formula	space group	system	functional	remark	result
monoclinic HfO2	P21/c	Au on Hf's site, net spin 1 μB at charge -2 and 0 μB at charge -3	DFT-HSE06	it has rearranged away from the named sites; the host also self-traps holes; such energies were too low in their lab check	vertical emission energy for radiative hole capture at charge state -3 1.45 eV; E_abs for hole photoemission to the valence band from q = -2 (vertical) 5.22 eV
4H-SiC	-	B at the C position, at a cubic (k) C lattice site, total spin moment 2 μB in the +1 charge state and 1 μB in the 0 charge state	DFT-r2SCAN	one charge would lose its carrier to a band; such energies were too low in their lab check	photon energy of vertical emission on electron capture at charge +1, if radiative 2.47 eV; E_abs for hole photoemission to the valence band from q = +1 (vertical) 0.14 eV